formula & symmetry & case & theory & result \\
\hline
AlTiSe3 & #160 & - & r²SCAN+rVV10 & volume per atom 23 Å3/atom \\
Hf2Ti3N4 & #164 & - & r2SCAN & formation enthalpy -1.7 eV/atom \\
B2 FeRh & - & double counting: fixed, bands: pbesol, kelvin: 600 & PBEsol+DMFT at 600 K with a fixed double counting, paramagnetic & DMFT spectral gap in the paramagnetic state 0.0 eV; largest persistent on-site moment along one axis in the paramagnetic DMFT solution 2.81 μ_B; highest DMFT-calculated instantaneous local moment along the quantization axis 2.98 μ_B \\
Cu2VO3 & #12 & - & r²SCAN+U & density 5.29 g/cm3; decomposition energy ΔEd (compound minus competing phases) 56 meV atom⁻¹ \\
Li2Ti3Sb2Te2 & #164 & double counting: fixed, bands: pbesol, kelvin: 600 & PBEsol+DMFT at 600 K with a fixed double counting, paramagnetic & DMFT spectral gap in the paramagnetic state 0.0 eV; mass renormalisation factor within DMFT 1.93; linear specific-heat coefficient γ (DMFT, per f.u.) 33.8 mJ/(mol K²); largest persistent on-site moment along one axis in the paramagnetic DMFT solution 0.97 μ_B; highest DMFT-calculated instantaneous local moment along the quantization axis 1.84 μ_B \\
Hf3TiC4(100) slab & #221 & - & r2SCAN & E_surf 1.8 J/m2 \\
V3Mn4C5 & P-3m1 & (10-10) surface & r2SCAN & work function Φ 4.0 eV \\
Zn11Fe2O14 & R3m & - & r²SCAN+U & shear modulus μ 47 GPa; modulus of elasticity in tension 128 GPa \\
CoSbF6 & #2 & - & r²SCAN+U+rVV10 & volume per atom 14 Å3/atom \\
Mn2SiO5 & #15 & - & r2SCAN & calculated VBM–CBM gap 0.6 eV \\
BaCo2RuO5 & #1 & - & r²SCAN+U & total magnetic moment per atom 0.0 μB per atom \\
Au2AgPb & Fm-3m & (111) surface & r²SCAN+rVV10 & work function Φ 4.5 eV \\